[Ba(C₃H₂O₄)(H₂O)₆] dissolved in water, dodecahedral, singlet, ligand bound by 2 carboxyl O; ligand, in any protonation state: malonate by B3LYP-D4/C-PCM with 12 explicit outer waters → avg. d(Ba–O_carboxyl) 2.777 Å, average Ba–O_w bond distance 2.866 Å, number of hydrogen bonds donated to outer-sphere water molecules 9, number of H-bonds accepted from outer-shell waters 9